Computed values

The reaction O-H* + GaMe2(OiPr) → O-GaMe(OiPr)* + CH4 (first ligand exchange) on hydroxylated β-Ga2O3(010), with 5.8 terminal OH and 5.8 bridging OH per nm² (1.37 nm² cell) was studied in transition-state theory on rev-vdW-DF2//r2SCAN+rVV10 (remark: r2SCAN+rVV10 missed its lab check on barriers; a higher saddle may lie on the way; other bonds change too), where its lg(k/s⁻¹), adsorbed state → TS, at 100 °C equals -4.7, its lg(k/s⁻¹), adsorbed state → TS, at 200 °C equals -1.0, its lg(k/s⁻¹), adsorbed state → TS, at 300 °C equals 1.3 and its lg(k/s⁻¹), adsorbed state → TS, at 400 °C equals 3.0.
Within r2SCAN+rVV10, a C atom (in CH3; bonded to 3 H, and to Ti of the surface) of the adsorbed product of the step GaMe3 → GaMe2* + Me* on clean (100)-oriented TiN surface (adsorbed at an areal density of 0.86/nm²) (remark: the program warned about the relaxation's electronic state; the product may have lower forms) is found to have a r(C-H) of 1.10 Å, a d(C–Ti_surf) of 2.15 Å and a height z (z = 0 at the top heavy atom of the adsorbate-free surface) of 2.3 Å.
The ligand transfer F* + Zn(C2H5)2 → C2H5* + ZnF(C2H5), which hands C2H5 to a top Al atom (originally bonded to 4 F and 2 O) on amorphous AlOF model (A = 1.39 nm² per surface cell) was studied in rev-vdW-DF2//r2SCAN+rVV10 (remark: not checked against measurements; one site of one small amorphous model; the ligand ends on another atom; the starting site has a lower form), where its energy change from the most tightly bound state found to the separated products equals 2.19 eV.
Within r2SCAN with half a core hole, an O atom (neighbours Ga at 1.80 Å (which has 4 O), Ga at 1.90 Å (5 O), Ga at 2.10 Å (5 O)) in amorphous oxide of In and Ga in the atomic ratio 1:5 (quenched, defect-free, sample ID 4, 1 eV broadening applied, energy calibrant: measured ZnO peak) (remark: such values missed their lab check; a learned potential made the glass) is found to have an O K-edge absorption onset at a cross section of 0.25 Mb of 532.52 eV, a spectral centroid Ec of the oxygen K-edge absorption in the range 528 to 548 eV of 539.29 eV, an O K-edge NEXAFS peak position (1st of 2) of 534.3 eV and an O K-edge photoabsorption peak location (no. 2 of 2) of 539.3 eV.
Within a mean-field microkinetic model on rev-vdW-DF2 (worse than guessing on published processes), sequential thermal exposure of Si/Ti-terminated Ti5Si3(0001) to Ti(CH3CH(CH3)O)4 and then SiH4 for Ti5Si3 ALD (doses: 10 Pa for 2 s then 100 Pa for 10 s, with 5 s purges) (remark: this model missed its lab check; the model has no sink for the precursor's carbon, so any that stays limits growth; no growth of Ti5Si3, with solid SiO2 favoured; that may be false, as this functional puts deposition too far uphill) is found to have a net growth per cycle (GPC) of Si at 300 °C of 0.00 atoms/nm², a net growth per cycle (GPC) of Ti at 300 °C of 0.00 atoms/nm², a net growth per cycle (GPC) of Si at 400 °C of 0.00 atoms/nm² and a net growth per cycle (GPC) of Ti at 400 °C of 0.00 atoms/nm².
C on N's site next to Ca on Al's site in wurtzite AlN (space group P63mc) (charge +1, spin 1/2, about Cs symmetry, nucleus: Ca with 3 N at 2.17 to 2.23 Å and 1 C at 2.31 Å, part of the defect, 2.23 Å from the atom with the most spin) was studied in HSE06 (remark: this charge is never the stable one; rough, as it's sensitive to the k-mesh; the isotropic part lacks core polarization), where its smallest principal ⁴³Ca hyperfine interaction constant by absolute value equals -8.26 MHz, its intermediate-magnitude principal value of the ⁴³Ca hyperfine tensor equals -9.44 MHz and its largest-magnitude principal value of the ⁴³Ca hyperfine tensor equals -29.9 MHz.
Within r2SCAN+rVV10, a tetragonal PbTiO3(001) thin film (space group P4mm) with aluminum (001) top and bottom electrodes shorted together (16 cation planes thick, TiO2 bottom and PbO top terminations, fcc Al coherently strained to the film, atomically sharp monodomain model, downward polarization (away from the top interface)) (remark: not checked against measurements; an electrode reconstructed; sensitive to the k-mesh; carriers spilled into the film in r2SCAN+rVV10, so barriers and fields reflect a pinned band edge, not the interface) is found to have a D (mid-film) of 68.5 μC/cm2.
An O atom (in C6H14O3V; bonded to V) of the adsorbed product of the step N-H* + VO(OiPr)3 → N-VO(OiPr)2* + iPrOH on Si3N4(0001) (β phase, NH2: 6.0 nm⁻², NH: 6.0 nm⁻²) (adsorbed at an areal density of 0.67/nm²) was studied in r2SCAN ΔSCF on r2SCAN+rVV10 geometries (remark: not checked against measurements; the product may have lower forms), where its initial-state part of the O 1s shift (relative to O bonded to V in gaseous VO(OiPr)3) equals -0.54 eV.
The recoil ejection of AlF from the surface of fluorinated alpha-Al2O3 (0001) bearing 5.1 on-top F/nm² and 5.1 bridge-bonded F/nm² (single trajectory, E_recoil = 33.07 eV, AlF with its bridging ligands kicked collectively along the outward normal, 5 Al–O + 2 F–Al bonds to the surface, Al depth 3.24 Å below the top atom, cell area 1.37 nm², 0 K, leaving fragment = kicked atoms + ligands still attached − any lost) was studied in r2SCAN molecular dynamics, where its sum of the atomic-sphere magnetic moments of the departing fragment at 4.61 fs equals 0.00 μ_B, its sum of the atomic-sphere magnetic moments of the departing fragment at 9.43 fs equals 0.00 μ_B, its sum of the atomic-sphere magnetic moments of the departing fragment at 13.72 fs equals 0.00 μ_B, its sum of the atomic-sphere magnetic moments of the departing fragment at 19.09 fs equals 0.00 μ_B, its sum of the atomic-sphere magnetic moments of the departing fragment at 24.79 fs equals 0.00 μ_B and its sum of the atomic-sphere magnetic moments of the departing fragment at 31.21 fs equals 0.00 μ_B.
Within optB88-vdW//rev-vdW-DF2, the surface reaction AlH(CH3)2I* → AlH(CH3)2* + I* over θ-CuAl2(101) (Al/Cu termination) (remark: the same calculation in rev-vdW-DF2 missed its lab check; a bond is so stretched that an adsorbate may be little more than its pieces; the barrier may be far too high, as the path may not begin at the reactant's lowest pose) is found to have a transition-state energy relative to the adsorbed reactant of 0.32 eV.
the aqueous cleavage of the Si-C bond of SiF3-CH2Si(OH)3 (a cluster model of SiC or SiCO) by water (3 further explicit waters, in pure water, associative path) was studied in ωB97M-V/SMD//B3LYP-D4 (remark: this method missed its lab check), where its electronic energy change on forming the reactant complex from the isolated reactants equals -40.4 kJ mol⁻¹, its electronic energy of the adduct intermediate relative to the separated reactants equals -41.6 kJ mol⁻¹, its electronic energy of transition state 2, where the silicon–carbon bond breaks and 2 hydrogen transfers occur, relative to infinitely separated reactants equals 107.0 kJ mol⁻¹ and its electronic energy of the post-reactive complex measured from the reactants at infinite separation equals -130.0 kJ mol⁻¹.
Within HISS, La replacing Zr in monoclinic ZrO2 (μ_tot(q = 0) = 1 μB, μ_tot(q = -1) = 0 μB) (remark: the same atoms are lower as another defect; such values missed their lab check) is found to have a lattice relaxation energy in charge state 0, starting from the relaxed structure of charge state -1 of 1.32 eV, a Huang–Rhys factor on the q = 0 potential energy surface, starting from the q = -1 structure of 33, an effective phonon frequency ħΩ for charge state 0 in the 0/-1 configuration coordinate diagram of 35 meV, a lattice relaxation energy in charge state -1, starting from the relaxed structure of charge state 0 of 1.75 eV, a Huang–Rhys factor on the q = -1 potential energy surface, starting from the q = 0 structure of 43 and an effective phonon frequency ħΩ for charge state -1 in the 0/-1 configuration coordinate diagram of 37 meV.
wurtzite GaN with Zn on 16.7% of the cation sites and Ti on 16.7% of the cation sites ((0001) film at +2% biaxial strain, one quasi-random Ga32Zn8Ti8N48 cell, uniform polarization reversal through the layered hexagonal structure) was studied in r2SCAN+rVV10, where its mean anion displacement relative to the cations equals 1.175 Å and its effective anion charge averaged over the switching path equals -3.08 e.
Within HSE06 ΔSCF on r2SCAN geometries, Hg on Si's site in 4H-SiC (space group P63mc) (4H polytype, charge -2, on the Si site with 4 C at 1.89 to 1.90 Å, atom: C with 3 Si at 1.80 to 1.81 Å and 1 Hg at 2.18 Å, 2.2 Å from the defect) (remark: such values missed their lab check) is found to have a carbon 1s core-electron binding energy minus its value at the same site in the defect-free lattice of -1.76 eV and a C 1s core-level binding energy shift relative to the average over C sites in the perfect crystal of -1.73 eV.
Within r2SCAN, an In atom (bonded to 5 O; 3.90 Å from the defect) at an O vacancy with one H 2.9 Å away (charge -1; as H on metal; the missing O was bonded to 3 In and 1 Zn; the metals nearest to the vacant site are In at 1.9 Å, In at 2.1 Å, Zn at 2.2 Å, In at 2.2 Å and In at 3.6 Å) in amorphous 4:1:1 indium-gallium-zinc oxide (remark: such values missed their lab check, which had only other elements; a learned potential made the glass; it may ionize in a larger cell; metals trap two of the electrons, and in HSE06 such forms are almost never as stable as charge +1) is found to have a ¹¹⁵In nuclear quadrupole coupling constant (C_Q) of -219 MHz and an asymmetry parameter of the nuclear quadrupole interaction of 0.62.
Within r2SCAN molecular dynamics, the recoil ejection of Mo from the surface of initially bare Mo(110), then modified (added S: 3.6 per nm²) (kick along the outward normal to the Mo atom, which has 10 Mo-Mo and 1 Mo-S bonds to the surface and lies 1.68 Å below the highest atom, 0.84 nm² cell at 0 K, one trajectory after a recoil of 8.081 eV) is found to have a potential energy change at 135.73 fs of 6.81 eV, a potential energy change at 173.95 fs of 6.97 eV and a potential energy change at 216.42 fs of 7.11 eV.
Within r2SCAN+rVV10, O2 on the fluorinated (0001) surface of wurtzite ZnO, bridging F density 5.6 nm⁻² (intact molecule, surface coverage 0.92 nm^-2) (remark: not checked against measurements; the slab has an unscreened polarization field) is found to have an E_slab+ads − E_slab − E_ads,free of -0.27 eV.
Within PBEsol (partly with r2SCAN force constants) + T-matrix and Boltzmann transport, As replacing Hf in monoclinic HfO2 (space group P21/c) (direction-averaged, q = +1, n_def = 1e20 cm⁻³, carrier-phonon scattering not included) (remark: the same calculation in r2SCAN missed its lab check on dopants that give free carriers; the defect's scattering is probably a little low; the host's anharmonic force constants fit less well than usual) is found to have a κ_lat at 300 K with the defect modeled as a pure force-constant perturbation of 11.3 W/mK.
Within HISS, a germanium vacancy (V_Ge) near the interface of SiO2 with (110)-oriented Si0.75Ge0.25 biaxially strained to match silicon (distance from interface 2 into Si0.75Ge0.25 = 2.6 Å, 4 bonds to Si) (remark: one site in one model; shallow levels aren't counted; includes a wider rearrangement of the stack; the defect moves or rebonds away from this site) is found to have a lowest-energy charge state with the Fermi level at the Si0.75Ge0.25 valence band edge of 0.00 e and a stable charge q at the Si0.75Ge0.25 conduction-band edge Fermi level position of -1 e.
CH3CH2OH* → CH3CHOH* + H* on Ru(0001) precovered with 1.3 cod nm⁻² (1.59 nm² cell, cod: 1,5-cyclooctadiene) was studied in harmonic transition-state theory on rev-vdW-DF2 (remark: this method missed its lab check on clean surfaces' barriers), where its log10 of the forward rate constant in s⁻¹ at 200 °C equals 5.5, its log10 of the forward rate constant in s⁻¹ at 300 °C equals 6.7, its log10 of the forward rate constant in s⁻¹ at 400 °C equals 7.5 and its log10 kb (s⁻¹ per site, unit coverages) at 300 °C equals 5.2.
Within r2SCAN, RuO2 (space group P42/mnm) (rutile-type structure, in tension along [110], other stresses relaxed) (remark: this method missed its lab check; run without spin, though a magnetic state lies lower at the highest stress; in r2SCAN an instability sets in before the peak; the crystal gives way abruptly) is found to have an ideal tensile strength (ITS, first local maximum in true stress) of 28.4 GPa.
The etch step (*F)(*PF)GaF2 → the surface without it + GaF3(g) (GaF3 leaving; once the site has reacted with 3 F2) on (110)-oriented GaP with a clean surface (A = 1.25 nm² per surface cell) was studied in r2SCAN+rVV10 (remark: not checked against measurements; it's only for a move to another site; the saddle may be that of another motion), where its activation barrier equals 0.60 eV, its reverse barrier height referenced to the adsorbed products equals 0.63 eV and its overall energy barrier, desorption included (largest energy rise from any state to any later state) equals 1.98 eV.
Within PW6B95-D3(BJ)//ωB97X-D3(BJ), the reactant complex of the gas-phase reaction MoH2Cp2 + Si(OH)3(Si(OH)3) → MoH(Si(OH)3)Cp2 + SiH(OH)3 (singlet; second reactant: a molecular model of an oxygen vacancy, which is an Si-Si bond; surface modeled: silica) (remark: not checked against measurements) is found to have an enthalpy minus the summed enthalpies of the isolated reactants, all at 298 K of -50.7 kJ mol⁻¹.
Br-covered InP(110) at a coverage of 4.1 Br atoms/nm², starting from the clean surface (A = 1.47 nm² per surface cell) was studied in RPBE//r2SCAN+rVV10 (remark: a rebuilt layer, which a real surface needn't reach; r2SCAN+rVV10 missed its lab check on level shifts), where its ΔV_vac relative to the unmodified surface, referenced to the bulk-like potential in the slab interior equals 1.00 eV.